Calculated properties

Mo deposition on an Mo(110) substrate by thermal ALD with sequential exposures to MoOCl3 and then Zn(C2H5)2 (doses: 10 Pa for 2 s then 100 Pa for 10 s, with 5 s purges) was studied in a mean-field microkinetic model on rev-vdW-DF2 (worse than guessing on published processes) (remark: this model missed its lab check; no growth of Mo, with solid C favoured; that may be false, as this functional puts deposition too far uphill), where its net Mo growth per cycle (100 °C) equals 0.00 atoms/nm², its net Mo growth per cycle (200 °C) equals 0.00 atoms/nm², its net Mo growth per cycle (300 °C) equals 0.00 atoms/nm² and its net Mo growth per cycle (400 °C) equals 0.00 atoms/nm².
Within a mean-field microkinetic model on RPBE//rev-vdW-DF2 (worse than guessing on published processes), thermal ALD of Mo3Si on Si-terminated Mo3Si(110) from MoCl4, then SiH2Cl2 (doses: 10 Pa for 2 s then 100 Pa for 10 s, with 5 s purges) (remark: this model missed its lab check; some by-products' volatility is assumed; self-limited growth, off the film's composition; the amount may depend on the film's assumed reach) is found to have a net Mo growth per cycle (200 °C) of 6.6 atoms/nm², a net Si growth per cycle (200 °C) of 13 atoms/nm², a net Mo growth per cycle (300 °C) of 6.2 atoms/nm², a net Si growth per cycle (300 °C) of 12 atoms/nm², a net Mo growth per cycle (400 °C) of 5.4 atoms/nm² and a net Si growth per cycle (400 °C) of 11 atoms/nm².
thermal-mode ALD of MoSi2, step 1 MoF6, step 2 SiHCl3, step 3 H2, on the Si-terminated tetragonal MoSi2(112) growth surface (doses: 10 Pa for 2 s then 100 Pa for 10 s then 100 Pa for 10 s, with 5 s purges) was studied in a mean-field microkinetic model on rev-vdW-DF2 (worse than guessing on published processes) (remark: this model missed its lab check; saturation is unsure, as dense layers rebuild the surface; no growth of MoSi2; that may be false, as this functional puts deposition too far uphill), where its net Mo growth per cycle (400 °C) equals 0.0098 atoms/nm² and its net Si growth per cycle (400 °C) equals 0.00 atoms/nm².